Computed values

With GLLB-SC, we obtain for InAlPSb (Pmm2) (+0.75% uniaxial strain along [100]) a computed smallest direct gap of 0.913 eV.
With DFT-PBEsol, we obtain for VTaCSi (R3m, no. 160) (at 10 GPa) a density of states within about 0.2 eV of the Fermi level of 0.888 states/eV per atom and a mean Fermi velocity of 3.484 10⁵ m/s.
Calculations on NaBeSb (P63/mmc) (-2.4% biaxial strain in the (0001) plane, other dimensions held) with DFT-r2SCAN (remark: without LO-TO splitting) yield a highest zone-center phonon of 588 cm⁻¹.
Calculations on CoNiCu (I4mm) (+2% biaxial strain in the (100) plane) with EAM (force field) yield an energy relative to the unstrained cell of 8.032 meV/atom and a mean in-plane stress, positive in tension of 5.348 GPa.